At the HSE06 on r2SCAN geometries level, an In atom (bonded to 5 O; 2.72 Å from the defect) at an O vacancy holding two H (charge +2; as one H on metal and a hydroxyl; the missing O was bonded to 1 Ga and 3 Zn; nearest metals Zn at 1.9 Å, Zn at 2.0 Å, Zn at 2.3 Å, Ga at 3.1 Å and Zn at 3.4 Å) in amorphous In-Ga-Zn-O (In:Ga:Zn = 2:1:3) (remark: such values missed their lab check, which had only other elements; a learned potential made the glass) shows a ¹¹⁵In NMR quadrupolar coupling parameter C_Q of 250 MHz.

At the LAK on r2SCAN geometries level, an In atom (bonded to 6 O at 2.14 to 2.40 Å) in amorphous In-Ga oxide (In:Ga = 3:1) (defect-free, quenched sample 5) (remark: such values missed their lab check, which had only other elements; a learned potential made the glass) shows a ¹¹⁵In NMR quadrupolar coupling parameter C_Q of 74 MHz.

At the DFT (r2SCAN) level, an In atom (bonded to 6 O; to 5 O without the defect; 2.69 Å from the defect) at interstitial H (charge -1; as a hydroxyl; nearest metals In at 2.5 Å, In at 2.6 Å, In at 2.7 Å, In at 2.7 Å and In at 3.0 Å) in amorphous In-Ga-Zn oxide (In:Ga:Zn = 10:1:1) (remark: such values missed their lab check, which had only other elements; a learned potential made the glass; it may ionize in a larger cell; metals trap two of the electrons, and in HSE06 such forms are almost never as stable as charge +1; includes a lasting rearrangement of the glass) shows a ¹¹⁵In NMR quadrupolar coupling parameter C_Q of 231 MHz and an asymmetry parameter η of the electric field gradient tensor of 0.65.

According to HSE06 on r2SCAN geometries, an In atom (bonded to 5 O; 2.60 Å from the defect) at two interstitial H from a split H2 (charge 0; as one H on metal and a hydroxyl; the metals nearest to either H are Zn at 1.6 Å, Zn at 2.5 Å, In at 2.6 Å, In at 2.6 Å and In at 2.8 Å) in amorphous In-Ga-Zn oxide (In:Ga:Zn = 1:1:2) (remark: such values missed their lab check, which had only other elements; a learned potential made the glass) has a ¹¹⁵In NMR quadrupolar coupling parameter C_Q of -131 MHz.

At the LAK on r2SCAN geometries level, an In atom (bonded to 6 O at 2.06 to 2.44 Å) in amorphous In-Ga mixed oxide with a molar In-to-Ga ratio of 2:1 (quenched, defect-free, sample ID 7) (remark: such values missed their lab check, which had only other elements; a learned potential made the glass) shows a ¹¹⁵In NMR quadrupolar coupling parameter C_Q of -182 MHz.

At the HSE06 on r2SCAN geometries level, an In atom (with a share of the trapped electrons; neighbours O at 2.18, 2.21, 2.21, 2.25 and 2.36 Å; nearest metal In at 2.89 Å; 3.93 Å from the defect) at interstitial H (charge -1; as a hydroxyl; nearest metals In at 2.6 Å, In at 2.7 Å, In at 2.8 Å, Zn at 3.2 Å and In at 3.2 Å) in amorphous In-Ga-Zn-O (In:Ga:Zn = 4:1:1) (remark: such values missed their lab check, which had only other elements; a learned potential made the glass; it may ionize in a larger cell; metals trap two of the electrons, and in HSE06 such forms are almost never as stable as charge +1) shows a ¹¹⁵In NMR quadrupolar coupling parameter C_Q of 217 MHz and an asymmetry parameter η of the electric field gradient tensor of 0.30.

At the DFT (r2SCAN) level, an In atom (neighbours O at 2.11, 2.13, 2.15, 2.19, 2.20 and 2.20 Å; nearest metal In at 3.18 Å; 2.55 Å from the defect) at interstitial H (charge +1; as a hydroxyl; nearest metals In at 2.5 Å, In at 2.6 Å, In at 2.6 Å, In at 3.0 Å and In at 3.4 Å) in In$_2$O$_3$ with an amorphous structure (remark: such values missed their lab check, which had only other elements; a learned potential made the glass) shows a ¹¹⁵In NMR quadrupolar coupling parameter C_Q of 123 MHz and an asymmetry parameter η of the electric field gradient tensor of 0.85.

At the r2SCAN with semicore states level, an In atom (bonded to 6 O at 2.08 to 2.41 Å) (the higher in coupling of 2 such) in amorphous In-Ga-Zn-O (In:Ga:Zn = 2:3:1) (quenched, defect-free, sample ID 5) (remark: such values missed their lab check, which had only other elements; a learned potential made the glass) shows a ¹¹⁵In NMR quadrupolar coupling parameter C_Q of 422 MHz.

According to r2SCAN with semicore states, an In atom (bonded to 5 O at 2.07 to 2.37 Å) in amorphous In-Zn oxide (In:Zn = 5:1) (defect-free, quenched sample 4) (remark: such values missed their lab check, which had only other elements; a learned potential made the glass) has a ¹¹⁵In NMR quadrupolar coupling parameter C_Q of -207 MHz.

At the r2SCAN with semicore states level, an In atom (bonded to 6 O at 2.03 to 2.59 Å) in amorphous In-Zn mixed oxide with a molar In-to-Zn ratio of 2:1 (quenched, defect-free, sample ID 4) (remark: such values missed their lab check, which had only other elements; a learned potential made the glass) shows a ¹¹⁵In NMR quadrupolar coupling parameter C_Q of -360 MHz.

At the r2SCAN with semicore states level, an In atom (bonded to 6 O at 2.08 to 2.32 Å) in amorphous In-Zn oxide (In:Zn = 1:1) (defect-free, quenched sample 5) (remark: such values missed their lab check, which had only other elements; a learned potential made the glass) shows a ¹¹⁵In NMR quadrupolar coupling parameter C_Q of -204 MHz.

At the LAK on r2SCAN geometries level, an In atom (bonded to 4 O; 3.99 Å from the defect) at interstitial H (charge +1; as a hydroxyl; nearest metals Ga at 2.5 Å, In at 2.7 Å, Zn at 2.8 Å, Ga at 3.1 Å and In at 3.1 Å) in amorphous In-Ga-Zn-O (In:Ga:Zn = 3:2:1) (remark: such values missed their lab check, which had only other elements; a learned potential made the glass; includes a lasting rearrangement of the glass) shows a ¹¹⁵In NMR quadrupolar coupling parameter C_Q of -139 MHz.

According to HSE06 on r2SCAN geometries, an In atom (bonded to 6 O; 3.53 Å from the defect) at an O vacancy (charge +2; the missing O was bonded to 2 In and 1 Ga; nearest metals In at 2.0 Å, Ga at 2.1 Å, Ga at 2.5 Å, In at 2.7 Å and Ga at 3.3 Å) in a-InGaZnO$_4$ cooled at a rate of 3 × 10¹² K/s (remark: such values missed their lab check, which had only other elements; a learned potential made the glass) has a ¹¹⁵In NMR quadrupolar coupling parameter C_Q of -116 MHz.

According to DFT (r2SCAN), an In atom (neighbours O at 2.15, 2.18, 2.20, 2.23 and 2.27 Å; H at 1.96 Å; nearest metal Zn at 3.01 Å; 1.96 Å from the defect) at an O vacancy holding one H (charge +1; as H on metal; the missing O was bonded to 3 In; nearest metals In at 2.1 Å, In at 2.3 Å, In at 2.5 Å, Zn at 3.4 Å and In at 3.5 Å) in amorphous In-Ga-Zn-O (In:Ga:Zn = 5:1:6) (remark: such values missed their lab check, which had only other elements; a learned potential made the glass) has a ¹¹⁵In NMR quadrupolar coupling parameter C_Q of 140 MHz and an asymmetry parameter η of the electric field gradient tensor of 0.18.

According to HSE06 on r2SCAN geometries, an In atom (with a share of the trapped electrons; neighbours O at 2.18, 2.22, 2.31, 2.40 and 2.51 Å; nearest metal Ga at 2.86 Å; 1.98 Å from the defect) at an O vacancy with one H 2.1 Å away (charge -1; as H on metal; the missing O was bonded to 2 In and 1 Ga; the metals nearest to the vacant site are Ga at 1.6 Å, In at 2.0 Å, In at 2.2 Å, In at 3.7 Å and Ga at 3.7 Å) in amorphous In-Ga mixed oxide with a molar In-to-Ga ratio of 1:1 (remark: such values missed their lab check, which had only other elements; a learned potential made the glass; it may ionize in a larger cell; metals trap two of the electrons, and in HSE06 such forms are almost never as stable as charge +1) has a ¹¹⁵In NMR quadrupolar coupling parameter C_Q of 314 MHz and an asymmetry parameter η of the electric field gradient tensor of 0.21.

According to HSE06 on r2SCAN geometries, an In atom (with a share of the trapped electrons; neighbours O at 2.15, 2.16, 2.35 and 2.35 Å; nearest metal Zn at 2.96 Å; 1.63 Å from the defect) at an O vacancy with one H 3.8 Å away (charge -1; as H on metal; the missing O was bonded to 1 Ga and 2 Zn; the metals nearest to the vacant site are In at 1.6 Å, In at 1.8 Å, Zn at 1.9 Å, Zn at 3.5 Å and In at 3.6 Å) in amorphous In-Ga-Zn oxide (In:Ga:Zn = 5:1:3) (remark: such values missed their lab check, which had only other elements; a learned potential made the glass; it may ionize in a larger cell; metals trap two of the electrons, and in HSE06 such forms are almost never as stable as charge +1) has a ¹¹⁵In NMR quadrupolar coupling parameter C_Q of 166 MHz and an asymmetry parameter η of the electric field gradient tensor of 0.40.